Simulation summary

At the r2SCAN+rVV10 level, amorphous Al37Si34P29 oxide (remark: a learned potential made the glass) shows a density of 2.354 g/cm³, a Young's modulus of 68.3 GPa, a mean coordination of the cations of 4.08, a mean bond length of 1.649 Å and a formation energy of -2.86 eV/atom.
According to r2SCAN with HSE06's shift, a-(Al2O3)0.416(BaO)0.4(P2O5)0.184 (remark: a learned potential made the glass) has a theoretical Tauc gap of 6.15 eV and a refractive index at 633 nm of 1.631.
At the r2SCAN+rVV10 level, a-Si0.61Ca0.34Al0.05O0.977N0.439 (remark: a learned potential made the glass) shows a density of 2.832 g/cm³, a Young's modulus of 98.4 GPa, a mean coordination of the cations of 4.72, a mean bond length of 2.016 Å and a formation energy of -2.53 eV/atom.
At the r2SCAN with HSE06's shift level, a-Ge15As50Se35 (at.%) (remark: a learned potential made the glass) shows a refractive index at 1550 nm of 3.182.
At the r2SCAN with HSE06's shift level, a-(Al2O3)0.667(MgO)0.233(SrO)0.1 (remark: a learned potential made the glass) shows a theoretical Tauc gap of 5.35 eV and a refractive index at 633 nm of 1.669.
At the r2SCAN with HSE06's shift level, a-In13As36Sb20S31 (at.%) (remark: a learned potential made the glass) shows a refractive index at 1550 nm of 4.055.
At the r2SCAN with HSE06's shift level, a-Ge42Te38Se20 (at.%) (remark: a learned potential made the glass) shows a refractive index at 1550 nm of 3.942.
According to r2SCAN, amorphous As5S85Se10 (remark: a learned potential made the glass) has a static dielectric constant of 5.01.
At the r2SCAN with HSE06's shift level, amorphous Sb29Ge20Si20Te31 (remark: a learned potential made the glass) shows a refractive index at 1550 nm of 4.642.
According to r2SCAN+rVV10, amorphous Hf70La23Si7 oxynitride with 43% N (remark: a learned potential made the glass) has a density of 8.537 g/cm³, a Young's modulus of 135 GPa, a mean coordination of the cations of 5.87, a mean bond length of 2.222 Å and a formation energy of -2.79 eV/atom.
According to r2SCAN+rVV10, a-(Y2O3)0.325(TiO2)0.344(HfO2)0.212(ZrO2)0.119 (remark: a learned potential made the glass) has a density of 5.785 g/cm³, a Young's modulus of 133 GPa, a mean coordination of the cations of 6.43, a mean bond length of 2.178 Å and a formation energy of -3.71 eV/atom.
At the r2SCAN+rVV10 level, a-(SnO2)0.54(MgO)0.3(ZnO)0.16 (remark: a learned potential made the glass) shows a density of 5.671 g/cm³, a Young's modulus of 123 GPa, a mean coordination of the cations of 5.30, a mean bond length of 2.045 Å and a formation energy of -2.01 eV/atom.
According to r2SCAN with HSE06's shift, a-(B2O3)0.439(SiO2)0.561 (remark: a learned potential made the glass) has a theoretical Tauc gap of 8.10 eV and a refractive index at 633 nm of 1.454.
According to r2SCAN, amorphous Co70P24Ta6 (remark: a learned potential made the glass) has a density of 8.810 g/cm³, a mean coordination of 11.7, a mean bond length of 2.497 Å and a formation energy of -0.195 eV/atom.
According to r2SCAN+rVV10, a-B37N28H27Si8 (mass density 1.893 g cm⁻³) (remark: a learned potential made the glass) has a Young's modulus of 106 GPa, a mean bond length of 1.607 Å, a formation energy of -0.558 eV/atom and a pressure of 1.8 GPa.
According to r2SCAN, amorphous Si52H41N7 at 1.725 g/cm³ (remark: a learned potential made the glass) has a static dielectric constant of 8.87.